O4RhSb (P2/c)
functional: r²SCAN
ρ: 7.25 g/cc
energy relative to competing phases: 37 meV/atom
cohesive energy E_c: 4.49 eV per atom